MgCdTeSe [R3m] was studied in HSE06, where its calculated least direct gap equals 1.83 eV.
Within r2SCAN, Cs$_5$CBr$_4$ [P-1] is found to have a density of 4.05 g/cm³, an energy above competing phases of 62 meV/atom and a cohesive energy of 3.20 eV/atom.